Calculated properties

With r²SCAN, we obtain for Ir$_2$Ca$_3$Si$_4$ (space group C2/m, monoclinic) a mean Bader charge (Ca) of 1.36 e, a mean Bader charge (Ir) of -2.01 e and a mean Bader charge (Si) of -0.02 e.

With HSE, we obtain for Cu$_3$O$_6$As (space group Cmc2$_1$, orthorhombic) a computed least direct gap of 2.73 eV.

With r²SCAN, we obtain for Ga$_4$Cu$_3$PtCa$_2$ (space group P$\bar{4}$m2, tetragonal) an elastic constant (C11) of 119 GPa, an elastic constant (C12) of 53.8 GPa, an elastic constant (C13) of 74.2 GPa, an elastic constant (C33) of 138 GPa, an elastic constant (C44) of 40.8 GPa and an elastic constant (C66) of 29.1 GPa.

With r2SCAN+rVV10, we obtain for RuTlO$_4$Cl (space group C2/m, monoclinic) a field gradient Vzz (Cl) of 13.0 ×10²¹ V/m², a field gradient's asymmetry (Cl) of 0.65, a quadrupole coupling size (Cl) of 25.6 MHz and a highest NQR line (Cl) of 13.7 MHz.